1T-PtSe2 in P-3m1
functional: rev-vdW-DF2
remark: without LO-TO splitting
ω_max(Γ): 221 cm^-1